[DFT-LDA] NiPtV6 (Pm-3): formation energy = -0.3 eV per atom
[DFT (PBEsol)] Hf3Si (I4/mmm): electronic DOS in a window of about ±0.2 eV centered on the Fermi energy = 0.760 states/eV per atom, avg. Fermi velocity vF = 3.530 10⁵ m/s, isotropically averaged Drude plasma energy = 4.215 eV, ħω_p,ab = 4.504 eV, intraband plasma frequency ωp (E ∥ c) = 3.566 eV, ρ × λ (directional average) = 13.33 10⁻¹⁶ Ω m²
[PET-OMat-S (machine-learned potential)] AlW2C (P6_3/mmc): average volume per atom = 13 Å3/atom
[HSE06 hybrid DFT] Lu3Ca (P-6m2): electronic DOS in a window of about ±0.2 eV centered on the Fermi energy = 0.942 states/eV per atom, avg. Fermi velocity vF = 2.035 10⁵ m/s
[DFT-LDA] PdSnSeS2 (C2/m): calculated direct gap Eg,dir = 1.161 eV
[r2SCAN+D3(BJ)] Ba3Si5 (P-62m): average volume per atom = 28 Å3/atom
[PET-OMAD-S (machine-learned potential)] beta-ZrSi (Cmcm): VRH shear modulus G = 87.58 GPa, VRH-averaged elastic modulus E = 215.5 GPa, Hill-averaged Poisson ratio = 0.231, aggregate compressional wave velocity VP = 6.605 km s⁻¹, transverse wave speed cT in a polycrystalline solid = 3.909 km s⁻¹, Debye temperature from elastic constants = 498.6 K
[SG4] PtTa (Pmma): formation energy = -0.6 eV per atom
[MACE-MPA-0 (machine-learned potential)] BaLaCuO4 (I4mm), +1% biaxial strain in the (001) plane (remark: without LO-TO splitting): ω_max(Γ) = 501 cm-1
[r2SCAN meta-GGA] Ag3Cu (I4/mmm): basal-plane ρλ = 8.332 10⁻¹⁶ Ω m², ρ0λ along c = 8.292 10⁻¹⁶ Ω m²
[vdW-DF3-opt2] VNa2KO4 (I-42m) (remark: doubtful): reciprocal of the direction-averaged inverse hole effective mass = 3.462 m_0
[DFT (PBEsol)] HfSi2GeO8 (Cmm2): formation energy = -2.6 eV per atom
[HSE06 hybrid DFT] Cu2Ni (I4/mmm), -2.4% strain applied along the [110] axis: lowest ω_opt(Γ) (< 0 if imaginary) = 138.9 cm-1
[r2SCAN meta-GGA] Na4Cl3Br (Pm-3m): average volume per atom = 23 Å3/atom
[r2SCAN meta-GGA] Zr2CN (Pmmn): electronic DOS in a window of about ±0.2 eV centered on the Fermi energy = 0.205 states/eV per atom
[HSE06 hybrid DFT] RhLa2 (R-3m) (remark: without LO-TO splitting): ω_max(Γ) = 131 cm-1